First-principles data

crystal  case  functional  remark  IIR per cell (E ⊥ surface) [km/mol]
bare Mo(110) surface  band of the C-H stretch of CH bonded to two C and two Mo (the lower in wavenumber of 2 such; one mode per cell) at the reacting site after the step aniline → NHPh* + H* (aniline dissociates at a bond to H), 1.1 nm² supercell  DFT-PBEsol  not checked against measurements; the product may have lower forms  0.0